Simulation summary

At the DFT (PBEsol) level, tetragonal Ir<sub>2</sub>GaB<sub>2</sub> (iridium gallium boride) in #139 shows a formation energy of -0.3 eV/atom.
According to MACE-MPA-0 (machine-learned potential), tetragonal ZrCoGe<sub>2</sub> (zirconium cobalt germanide) in #129 has a formation energy of -0.5 eV/atom.
According to rVV10, trigonal Pt<sub>3</sub>NbS<sub>3</sub>Se<sub>5</sub> in #156 has a formation energy of -0.5 eV/atom.
According to AM05, orthorhombic Hf<sub>2</sub>ZrMoN<sub>2</sub> (hafnium zirconium molybdenum nitride) in #38 has a formation energy of -1.2 eV/atom.
According to r2SCAN+D3(BJ), triclinic VN<sub>4</sub> (vanadium nitride) in #2 (remark: not the ground state) has a formation energy of 0.1 eV/atom.
According to PET-OMat-S (machine-learned potential), orthorhombic AlGaB<sub>2</sub>As<sub>4</sub> in #46 has a formation energy of 0.0 eV/atom.
At the HSE06 hybrid DFT level, orthorhombic TaV<sub>2</sub>Ni<sub>6</sub>Zn<sub>3</sub> intermetallic in #65 shows a formation energy of -0.2 eV/atom.
At the DFT (PBEsol) level, PtCu6Ga in P-6m2 shows a formation energy of -0.1 eV/atom.
At the PET-OMat-S (machine-learned potential) level, tetragonal Ta<sub>5</sub>W<sub>4</sub> intermetallic in #139 shows a formation energy of -0.1 eV/atom.
At the MACE-MPA-0 (machine-learned potential) level, Ag2HgSiSeTe3 in P1 shows a formation energy of -0.1 eV/atom.
According to DFT (PBEsol), orthorhombic W<sub>2</sub>MoGe<sub>6</sub> (tungsten molybdenum germanide) in #21 has a formation energy of 0.0 eV/atom.
According to HSE06 hybrid DFT, Mg2Co2Pb in P4/mbm (remark: doubtful: the cell isn't fully relaxed) has a formation energy of 0.1 eV/atom.